Computed values

## SrPd2Sb in R-3m
revTPSS results
E_f: -0.71 eV atom⁻¹

## CrMn2Ni in P4/mmm, +1.5% uniaxial strain along [100]
r²SCAN results
remark: doubtful
DOS near EF (about ±0.2 eV): 0.516 states/eV per atom
mean Fermi speed: 3.731 10⁵ m/s
spin polarization P close to the Fermi level: -16.20 %
highest spin moment of any atom: 3.780 μ_B
E_strain: 0.968 meV per atom
uniaxial stress σ (positive in tension): 1.367 GPa

## barium tungsten fluoride (BaWF6) in Fm-3m, no. 225
PET-MAD-S 1.6 (machine-learned potential) results
E_f: -3.11 eV atom⁻¹

## Sc2RuNi intermetallic in P4/mmm, no. 123, at 5 GPa
WC results
DOS near EF (about ±0.2 eV): 0.413 states/eV per atom

## magnesium nitride (Mg3N2) in R-3c, no. 167, under uniaxial strain of -0.5% in the [0001] direction
PBEsol results
remark: without LO-TO splitting
ω_max(Γ): 556 cm⁻¹

## L21 Co2FeSi, (001) in-plane biaxial strain of +1.5%
PBEsol+DMFT results
maximum long-time d-shell magnetic moment in the paramagnetic phase: 2.522 μ_B
largest instantaneous d-electron local moment: 2.727 μ_B

## Pb4S3Te in R3m, no. 160
HSE06 results
E_f: -0.37 eV atom⁻¹

## NaMgLa2 intermetallic in Pmm2, no. 25
MS0 results
volume: 32.2 Å3/atom

## Ga3AlBP5 in Imm2, no. 44
PET-MAD-S 1.6 (machine-learned potential) results
bulk modulus B: 92 GPa

## lead mercury selenide (PbHgSe2) in P3m1, no. 156
SOGGA11 results
θD^el: 92.40 K

## CaMg5Bi4 in P-3m1
r²SCAN results
volume: 28.9 Å3/atom

## RuPd2Al3 intermetallic in P4/mmm, no. 123
r²SCAN results
a: 3.071 Å
lattice parameter c: 8.794 Å
density: 7.905 g/cm³
avg. NN distance rNN: 2.588 Å
mean separation ⟨d⟩ between ruthenium and its 8 closest neighbors: 2.568 Å

## magnesium lanthanum copper germanide (MgLaCu2Ge2) in P-3m1, no. 164, in the unit cell of MgLaPd2Ge2
WC results
DOS near EF (about ±0.2 eV): 0.407 states/eV per atom

## Sc2HfCu2 in P-3m1, on the lattice of Sc2HfIr2
r²SCAN results
computed bandgap energy: 0.00 eV

## Ni4Sn5Ge3 in P-43m, +0.8% uniaxial strain along [001]
PBEsol results
remark: doubtful
DOS near EF (about ±0.4 eV): 0.380 states/eV per atom

## Ti2RhPtPb2 intermetallic in P-6m2, no. 187
r²SCAN results
remark: without LO-TO splitting
ω_max(Γ): 195 cm⁻¹

## In2N in P63mc
r²SCAN results
volume: 17.3 Å3/atom

## LaSc2In2N5 in C2/m
r²SCAN results
bulk modulus B: 160 GPa

## ytterbium silver platinum antimonide (Yb4AgPt3Sb4) in P-43m, no. 215
PET-OMat-S (machine-learned potential) results
transverse wave speed cT in a polycrystalline solid: 1.832 km s⁻¹
θD^el: 212.3 K

## Si5C3 in R3m, no. 160, under uniaxial strain of +2% in the [0001] direction
HSE06 results
remark: doubtful: the cell isn't fully relaxed
DOS near EF (about ±0.2 eV): 0.171 states/eV per atom
E_strain: 5.718 meV per atom
uniaxial stress σ (positive in tension): 6.531 GPa

## Mn4Fe2Si3Ge3 in Imm2, no. 44
PBEsol+DMFT results
maximum long-time d-shell magnetic moment in the paramagnetic phase: 1.669 μ_B
largest instantaneous d-electron local moment: 2.434 μ_B

## GeSi7 in Amm2, no. 38
GFN1-xTB (tight binding) results
volume: 22.3 Å3/atom

## copper mercury indium telluride (CuHgInTe3) in Cm, no. 8
PBEsol results
bulk modulus B: 47 GPa

## scandium aluminum silver selenide (Sc3Al2AgSe8) in R3m, no. 160
BEEF-vdW results
volume: 24.7 Å3/atom